DFT results

When the point defect Y_Sr in tetragonal Pd7ScSr2P3 [#119] (sublattice concentration 1/4) is calculated with HSE12s, the N(E) within ~0.4 eV of E_F is 0.290 states/eV per atom.
We ran r2SCAN meta-GGA on the point defect Nb_W in tetragonal WMoO6 [#99] (sublattice concentration 1/4) and found that its cell parameter a is 5.318 Å, its lattice parameter c is 4.027 Å, its average nearest-neighbor distance at the 5-coordinate dopant site is 1.932 Å and its change in average atomic volume is 1.187 %.